First-principles data

According to mTASK, LaAuSbH (P3m1) has a calculated E_gap of 0.51 eV.